Simulation summary

Experimentally, unstrained AlN (P63mc) has a refractive index of 2.2. According to HSE06+BSE, 2H-aluminium nitride (-2.25% biaxial strain in the (11-20) plane) has a n(589 nm) with excitonic effects of 2.195.

At the HSE06+BSE level, CdB2O4 (space group Cccm) shows a n(589 nm) with excitonic effects of 1.878.